Computed values

With r2SCAN molecular dynamics, we obtain for the recoil ejection of N from the surface of rearranged form of bare β-Si3N4(0001) (kick along the outward normal to the N atom, which has 3 N-Si bonds to the surface and lies 0.46 Å below the highest atom, 1.50 nm² cell at 0 K, one trajectory after a recoil of 11.79 eV) a kinetic energy of the N along the normal (at 4.33 fs) of 10.00 eV, a kinetic energy of the N along the normal (at 9.3 fs) of 6.59 eV, a kinetic energy of the N along the normal (at 14.44 fs) of 4.08 eV, a kinetic energy of the N along the normal (at 22.12 fs) of 2.41 eV, a kinetic energy of the N along the normal (at 33.04 fs) of 1.22 eV and a kinetic energy of the N along the normal (at 48.13 fs) of 0.61 eV.